First-principles data

Q: What does transition-state theory on r2SCAN+rVV10 give for MoO2Cl2 adsorbed on chlorinated (-111) face of monoclinic-phase HfO<sub>2</sub> with 2.3 singly coordinated and 6.9 bridging Cl ligands per nm² (1.31 nm² supercell, gas pressure 10 Pa) (remark: not checked against measurements; includes the strain of a crowded layer)?
A: The log10 of the fractional coverage of physisorbed or chemisorbed intact molecules in equilibrium with the gas at 250 °C, not counting reactions is -8.8.

Q: What does transition-state theory on optB88-vdW//r2SCAN+rVV10 give for the reaction Ru(tmm)(CO)3 → Ru(tmm)(CO)2* + CO* (Ru(tmm)(CO)3 = tricarbonyl(trimethylenemethane)ruthenium) at a full inhibitor layer of butylsilane (bound by SiH3(nBu) → SiC4H11* + ½ H2; 5.6 per nm²) on clean TiN(100) (1.78 nm² supercell, gas pressure 10 Pa) (remark: not checked against measurements; from a constrained structure, not a true saddle; its electronic state is in doubt; with estimated vibrations)?
A: The Arrhenius E<sub>a</sub> of the reaction from the adsorbed state at 250 °C is 5.81 eV and the log10 of the surface reaction rate constant relative to the adsorbed state, k in s⁻¹, T = 250 °C is -44.6.